BaNiO3 (barium nickelate) (space group Pnma, no. 62), temperature: 300 by r2SCAN+U → lattice thermal conductivity in its best direction at 300 K by the Boltzmann equation in r2SCAN+U 39.70 W/(m K), mean lattice thermal conductivity with one isotope of each element at 300 K by the Boltzmann equation in r2SCAN+U 16.65 W/(m K), share of the heat-carrying phonons' scattering that is by four-phonon collisions at 300 K by the Boltzmann equation in r2SCAN+U 10.3 %, free path beyond which half of the heat is carried at 300 K by the Boltzmann equation in r2SCAN+U 20.1 nm, lattice thermal conductivity along a at 300 K by the Boltzmann equation in r2SCAN+U 39.70 W/(m K), lattice thermal conductivity along b at 300 K by the Boltzmann equation in r2SCAN+U 2.98 W/(m K)
NiMnB2O6 (space group R-3, no. 148), temperature: 300 by r2SCAN+U (remark: without scattering by spins) → lattice thermal conductivity in its best direction at 300 K by the Boltzmann equation in r2SCAN+U 26.51 W/(m K), mean lattice thermal conductivity with one isotope of each element at 300 K by the Boltzmann equation in r2SCAN+U 24.48 W/(m K), lattice thermal conductivity along a at 300 K by the Boltzmann equation in r2SCAN+U 26.51 W/(m K), lattice thermal conductivity along b at 300 K by the Boltzmann equation in r2SCAN+U 26.51 W/(m K), lattice thermal conductivity along c at 300 K by the Boltzmann equation in r2SCAN+U 18.73 W/(m K)
normal spinel magnesium orthotitanate, temperature: 300 by r2SCAN+U → lattice thermal conductivity in its best direction at 300 K by the Boltzmann equation in r2SCAN+U 28.50 W/(m K), mean lattice thermal conductivity with one isotope of each element at 300 K by the Boltzmann equation in r2SCAN+U 29.18 W/(m K), share of the heat-carrying phonons' scattering that is by four-phonon collisions at 300 K by the Boltzmann equation in r2SCAN+U 3.7 %, free path beyond which half of the heat is carried at 300 K by the Boltzmann equation in r2SCAN+U 66.9 nm, lattice thermal conductivity along a at 300 K by the Boltzmann equation in r2SCAN+U 28.50 W/(m K), lattice thermal conductivity along b at 300 K by the Boltzmann equation in r2SCAN+U 28.50 W/(m K)
Co2BeO4 (space group Fd-3m, no. 227), temperature: 300 by r2SCAN+U → lattice thermal conductivity in its best direction at 300 K by the Boltzmann equation in r2SCAN+U 78.52 W/(m K), mean lattice thermal conductivity with one isotope of each element at 300 K by the Boltzmann equation in r2SCAN+U 78.67 W/(m K), share of the heat-carrying phonons' scattering that is by four-phonon collisions at 300 K by the Boltzmann equation in r2SCAN+U 2.0 %, free path beyond which half of the heat is carried at 300 K by the Boltzmann equation in r2SCAN+U 111.3 nm, lattice thermal conductivity along a at 300 K by the Boltzmann equation in r2SCAN+U 78.52 W/(m K), lattice thermal conductivity along b at 300 K by the Boltzmann equation in r2SCAN+U 78.52 W/(m K)